{"formula": "Ca3Mo2O7", "sg": "Cc", "xc": "r2SCAN+U", "incompressibility [GPa]": 155}
{"formula": "BaWO3", "sg": "Pm-3m", "xc": "r2SCAN", "incompressibility [GPa]": 196}
{"formula": "PbMg2O4", "sg": "Imma", "xc": "r2SCAN", "incompressibility [GPa]": 131}
{"formula": "SrAg2F4", "sg": "I4/mmm", "xc": "r2SCAN+rVV10", "incompressibility [GPa]": 82}
{"formula": "Cu3FeGaRh3O9", "sg": "P3m1", "xc": "r2SCAN+U", "incompressibility [GPa]": 192}
{"formula": "SrFe8In4V2O24", "sg": "P-3m1", "xc": "r2SCAN+U", "incompressibility [GPa]": 159}
{"formula": "Ba4SrO5", "sg": "I4/m", "xc": "r2SCAN", "incompressibility [GPa]": 78}
{"formula": "LaTh4N5", "sg": "I4/m", "xc": "r2SCAN", "incompressibility [GPa]": 174}
{"formula": "Li3WO4(OH)", "sg": "Cc", "xc": "r2SCAN", "incompressibility [GPa]": 78}
{"formula": "Lu4FeSbO10", "sg": "Pm", "xc": "r2SCAN+U", "incompressibility [GPa]": 170}
{"formula": "Ta2Ni3CuGa2", "sg": "Pn-3m", "xc": "r2SCAN", "incompressibility [GPa]": 206}
{"formula": "CaSc2O4", "sg": "Pnma", "xc": "r2SCAN", "incompressibility [GPa]": 158}
{"formula": "Th2COTe", "sg": "Cccm", "xc": "r2SCAN+rVV10", "incompressibility [GPa]": 81}
{"formula": "NaAlTe2", "sg": "C2/c", "xc": "r2SCAN", "incompressibility [GPa]": 17}
{"formula": "CaMg2Se3", "sg": "I4/mmm", "xc": "r2SCAN+rVV10", "incompressibility [GPa]": 61}
{"formula": "Zn3Fe2GeS8", "sg": "Pc", "xc": "r2SCAN", "incompressibility [GPa]": 41}